Formula & Space group & System & Theory & Remark & Result \\
\hline
decomposition of SiHI* into SiI* and H* over Si/Ti-terminated TiSi2(131) in the C54 phase (lattice constants ordered a < b < c) & - & - & harmonic transition-state theory on RPBE//rev-vdW-DF2 & - & log10 kf(200 °C) in s⁻¹ 5.3; log10 kf(300 °C) in s⁻¹ 6.7; log10 kf(400 °C) in s⁻¹ 7.8 \\
zircon-type hafnium(IV) silicate & - & aluminum-for-silicon substitution, net magnetization 2 μB (q = +1), 1 μB (q = 0) & DD-r²SCAN + one-dimensional multiphonon theory with HSE06 coupling & the same atoms are lower as another defect; the carrier changes its orbital on the way; from an extrapolated curve; near or past the s-wave limit, so it only shows fast capture; such values missed their lab check badly, and real capture can be far faster & σp (direct multiphonon, 300 K, q = 0) 1.3e-14 cm² \\
gaseous Mo(EtCp)(CO)⁻ & - & triplet, anion of: carbonyl(ethylcyclopentadienyl)molybdenum & ωB97M-V//ωB97X-D3(BJ) & the singlet is spin-contaminated, so the true gap may differ much; a ground state's spin is unsure & singlet–triplet splitting ΔEST (singlet minus triplet, no ZPE) 0.03 eV \\
amorphous HfO2 surface with an OH density of 6.7 nm⁻² & - & reaction O-H* + Hf(NEtMe)4 → O-Hf(NEtMe)3* + HNEtMe (Hf(NEtMe)4 = tetrakis(ethylmethylamido)hafnium) at a full inhibitor layer of (dimethylamino)trimethylsilane (bound by SiMe3(NMe2) + H* → SiC3H9* + C2H7N; 2.5 per nm²), less one molecule per cell,, 1.19 nm² supercell & HSE06-D3(BJ)//r²SCAN+rVV10 & not checked against measurements; crowded by its periodic images; one patch of a glass that a learned potential made; the top may be a constrained point on the way into the layer & activation barrier from the adsorbed state 0.67 eV \\
a-InGaZnO (In:Ga:Zn = 2:3:1) & - & O atom (bonded to 3 Ga; 3.21 Å from the defect) at interstitial H (charge -1; as a hydroxyl; nearest metals Ga at 2.5 Å, Ga at 2.7 Å, In at 2.8 Å, In at 3.0 Å and Ga at 3.2 Å) & r2SCAN & not checked against measurements; a learned potential made the glass; it may ionize in a larger cell; metals trap two of the electrons, and in HSE06 such forms are almost never as stable as charge +1; without the cell's charged background, about 0.2 eV higher per unit of positive charge; with the core hole its sign may differ & initial-state chemical shift of the O 1s binding energy from its mean in the defect-free film 0.30 eV; initial-state O 1s core-level binding energy shift relative to the same atom in the defect-free structure -0.19 eV \\
N on O's site in amorphous In-Ga-Zn oxide (In:Ga:Zn = 1:3:2) & - & at an O site originally bonded to Ga at 1.87 Å, Ga at 1.87 Å, Ga at 1.88 Å & HISS & a learned potential made the glass; not checked against measurements, and a related check on crystals missed; one site in one model & reaction energy for filling the oxygen vacancy with ½N2 (charge state 0 → -1, Fermi level at the CBM, negative if favorable) -1.75 eV; reaction energy for filling the oxygen vacancy with ½N2 (charge state +2 → -1, Fermi level at the CBM, negative if favorable) -3.50 eV \\
ruthenium monoaluminide & Pm-3m & copper-for-aluminum substitution & r2SCAN & not checked against measurements & E_f − E_f,min for Cu sites, Ru-rich limit bounded by zero native defect formation energy 0.26 eV; E_f − E_f,min for Cu sites, Al-rich limit bounded by zero native defect formation energy 2.16 eV; relative formation energy of Cu (most stable site = 0) at chemical potentials midway between the two limits 1.21 eV \\
diamond cubic elemental silicon & - & substitutional arsenic neighboring a monovacancy, net magnetization 1 μB (q = 0), 0 μB (q = -1) & HSE06 & the spin is unsure; such values missed their lab check & PL FWHM (0 K, hole capture, initial charge -1) 0.07 eV \\
oxygen vacancy near the a-SiO2/a-InGaZnO4 interface & - & d = 5.4 Å from interface 1 into a-InGaZnO4, first shell 2 Ga / 1 In / 1 Zn & HISS & one site in one model; one charge is only metastable; the glass itself may hold the carrier; not converged with the cell's size; a lower structure may be missing; the same calculation in HSE06 missed its lab check & Et − Ev (+2/0), a-InGaZnO4 3.91 eV \\
Al3Lu & Pm-3m & vacancy on the aluminum sublattice & r²SCAN + dilute-defect thermodynamics & this method missed its lab check on diffusion in compounds & Arrhenius formation energy at 300 °C at exact stoichiometry 1.31 eV; apparent defect formation energy at 300 °C, 0.2 at.% excess Al 1.75 eV; apparent defect formation energy at 300 °C, 0.2 at.% excess Lu 0.75 eV \\
clean (110) surface of molybdenum & - & surface Mo atom (bonded to 10 Mo, and to N of the adsorbate; 0.1 Å above the adsorbate-free surface's top heavy atom; one of 2 alike) beside the adsorbed product of the step SiMe3* → SiMe2* + Me* (earlier: SiMe3(NMe2) dissociates at its bond to NMe2), 0.89 nm⁻² coverage & RPBE ΔSCF on r²SCAN+rVV10 geometries & its lab check passed, but had no case like this; the product may have lower forms & binding energy of the Mo 3d5/2 photoemission line (zero at the Fermi level, calibrated using one measured line) 227.75 eV; Mo 3d5/2 core-level shift with respect to the substrate line -0.14 eV \\
a-InGaZnO (In:Ga:Zn = 5:1:3) & - & O atom (of a hydroxyl; neighbours In at 2.18 Å (which has 6 O), Zn at 2.20 Å (6 O), In at 2.25 Å (6 O); H at 0.978 Å; 0.98 Å from the defect) at interstitial H (charge +1; as a hydroxyl; nearest metals In at 2.6 Å, Zn at 2.6 Å, In at 2.6 Å, In at 2.6 Å and In at 2.7 Å), broadening = 1 eV, energy calibrated to expt. ZnO peak & r²SCAN with a full core hole & such values missed their lab check; a learned potential made the glass & O K-edge absorption onset at a cross section of 0.25 Mb 533.44 eV; O K-edge XAS centroid (528–548 eV) 539.19 eV; energy position of peak 1 of 3 in the O K-edge X-ray absorption near-edge structure 536.5 eV; energy position of oxygen K-edge XANES peak 2 of 3 540.1 eV; E_peak (O K-edge absorption, peak 3 of 3) 545.5 eV \\
β-Ga2O3 & C2/m & vacancy on O's site, fourfold O site, charge +2, no free-carrier scattering, 1e20 defects/cm³, averaged over directions & HSE06 (partly with r²SCAN force constants) + T-matrix and Boltzmann transport & the same calculation in r2SCAN missed its lab check on dopants that give free carriers; the defect's scattering is probably a little low; a lower structure may have been missed; this charge state may not be the stable one & lattice thermal conductivity (T = 300 K, boundary mean free path Λb = 20 nm) 4.88 W/(m·K); lattice thermal conductivity (T = 300 K, boundary mean free path Λb = 100 nm) 7.47 W/(m·K); lattice thermal conductivity (T = 300 K, boundary mean free path Λb = 1000 nm) 11.1 W/(m·K) \\
α-cristobalite SiO2(101) terminated by 4.9 non-geminal single silanol groups per nm² & - & reaction O-MoCl4* + MeOH → O-MoCl3(OMe)* + HCl (co-reactant's ligand exchange; following O-H* + MoCl5 → O-MoCl4* + HCl; the grafted Mo is bonded to one O of the surface), 1.63 nm² surface cell & HSE06-D3(BJ)//r²SCAN+rVV10 & not checked against measurements & E_ads of the unreacted molecule (negative = bound) -1.02 eV; net reaction energy including product desorption, from separated reactants to separated products 0.22 eV; best-site reaction energy including product desorption, from separated reactants to separated products (best of the sites found) -0.31 eV; ΔE_rxn from the separated reactants to the adsorbed products, prior to desorption -0.31 eV; product desorption energy 0.53 eV \\
Sc-substituted AlN in the layered hexagonal phase, kept flat, with Sc at 4.17% cation-site occupancy & - & cell and ions relaxed to zero stress, single Al46Sc2N48 SQS cell & LDA & the same calculation in HSE06 missed its lab check & computed electronic band gap (counting any defect levels) 3.48 eV \\
reaction Ru(tmm)(CO)2* → Ru(CO)2* + tmm* on Ru/Si-terminated CsCl-type RuSi(110) & - & tmm: trimethylenemethane & RPBE//rev-vdW-DF2 & close to its periodic image, so may depend on the cell's size & activation energy (Ea) relative to the adsorbed reactant state 1.15 eV \\